Simulation summary

Within DFT-HSE06, a hydrogen interstitial (Hᵢ) in AlGeP (P3m1) is found to have a (+1/-1) defect level above the top of the valence band of 0.57 eV and a (+1/-1) defect level below the bottom of the conduction band of 0.72 eV.
193Ir Mössbauer spectroscopy of Rb₃Ir₂H₉ (P6₃/mmc) was studied in DFT-r2SCAN, where its iridium quadrupole splitting Δ equals -3.30 mm/s, its EFG V_zz (Ir) equals -21.4 ×10²¹ V/m² and its asymmetry parameter of the electric field gradient at Ir equals 0.00.